{"formula": "Hf3InC", "sg": "Pm-3m", "xc": "DFT (r2SCAN)", "E_f [eV atom⁻¹]": -0.55}
{"formula": "trigonal Ba3Sc2WO9", "sg": "P-3m1, trigonal", "xc": "DD-r2SCANH with spin-orbit coupling", "excess of the smallest direct bandgap over the fundamental bandgap at the DD-r2SCANH level [eV]": 0.07}
{"formula": "K2Zn3SnP4", "sg": "C222", "xc": "r2SCAN+rVV10", "E_f [eV atom⁻¹]": -0.38}
{"formula": "LaMnC", "sg": "P4/nmm", "xc": "r2SCAN+rVV10", "density [g/cm3]": 6.54, "energy above the convex hull of competing phases [meV per atom]": 52, "energy of cohesion [eV atom⁻¹]": 5.31, "D(EF) [per eV per atom]": 0.65}
{"formula": "Cr2SiO5", "sg": "I41/amd", "xc": "DFT (r2SCAN)", "magnetic moment [μB/atom]": 0.00}
{"formula": "orthorhombic Zr3NbC4", "sg": "Cmmm, orthorhombic", "case": "spin-orbit: if heavy", "xc": "DFT (r2SCAN)", "300 K resistivity of 8-nm-wide square nanowires from r2SCAN, corrected for spin-orbit interaction where applicable [μΩ·cm]": 26.2}
{"formula": "rhombohedral ZnPtO3", "sg": "R3c, rhombohedral", "xc": "DFT (r2SCAN)", "density [g/cm3]": 9.66, "energy above the convex hull of competing phases [meV per atom]": 62, "energy of cohesion [eV atom⁻¹]": 4.09}
{"formula": "rhombohedral Nb3N2", "sg": "R-3c, rhombohedral", "xc": "r2SCAN+rVV10", "E_f [eV atom⁻¹]": -1.20}